First-principles data

1. Al₂SiTe (Pna2₁, no. 33): hybrid DFT (HSE06) computed least direct gap 1.63 eV
2. Ti4N5 (I4/m): isotropic Eliashberg theory in PBEsol superconducting temperature by isotropic Eliashberg theory 4.9 K
3. ZnMg₂Te₃ (Cmc2₁, no. 36), temperature: 300: Boltzmann equation in r²SCAN mean lattice thermal conductivity at 300 K by the Boltzmann equation in r2SCAN 9.75 W/(m K), lattice thermal conductivity in r2SCAN at 300 K in the worst direction 8.80 W/(m K), ratio of the best direction's lattice thermal conductivity to the worst's at 300 K by the Boltzmann equation in r2SCAN 1.23, mean width of the phonons, as a share of their frequency, at 300 K by the Boltzmann equation in r2SCAN 1.00 %, share of the lattice thermal conductivity that is tunnelling between modes at 300 K by the Boltzmann equation in r2SCAN 0.83 %
4. FeSi-type RuGe: DFT (r2SCAN) lattice thermal conductivity along a at 300 K by the Boltzmann equation in r2SCAN 8.93 W/(m K), lattice thermal conductivity along b at 300 K by the Boltzmann equation in r2SCAN 8.93 W/(m K), lattice thermal conductivity along c at 300 K by the Boltzmann equation in r2SCAN 8.93 W/(m K), free path beyond which half of the heat is carried at 300 K by the Boltzmann equation in r2SCAN 33.6 nm, mean lattice thermal conductivity with one isotope of each element at 300 K by the Boltzmann equation in r2SCAN 9.31 W/(m K), share of the heat-carrying phonons' scattering that is by four-phonon collisions at 300 K by the Boltzmann equation in r2SCAN 4.6 %